Compound & Case & Theory & Remark & Quadrupole coupling C_Q of ¹⁷O [MHz] & Field-gradient asymmetry η \\
\hline
amorphous InGaZnO4 of low density (4.75 g/cm³) & O atom (bonded to 1 In and 2 Ga; 3.64 Å from the defect) at interstitial H (charge +1; as a hydroxyl; nearest metals Ga at 2.5 Å, Ga at 2.5 Å, Zn at 2.6 Å, In at 2.9 Å and In at 3.2 Å) & r2SCAN & such values missed their lab check; a learned potential made the glass; the structure isn't a minimum in HSE06 & 4.86 & 0.52 \\